Calculated properties

Crystal  Space group  Functional  Bulk modulus [GPa]
Bi2O2Te  I4/mmm  r²SCAN  80
SnSb₂Te₃  P-3m1  r2SCAN+rVV10  35
Cd₂OTe  I-42d  r²SCAN  66
RuTaO₄  Cmmm  r²SCAN  249